Computed values

| Formula | Space group | Functional | Net moment [μB per atom] |
|---|---|---|---|
| Cs$_{2}$Zn$_{3}$Te$_{4}$ | Ibam | PBE | 0.0 |
| FeAl$_{3}$O$_{6}$ | R3 | r2SCAN | 0.0 |
| rutile-type ZrO2 | P42/mnm | PBE | 0.0 |
| GaHTe$_{2}$ | Cc | HSEsol | 0.0 |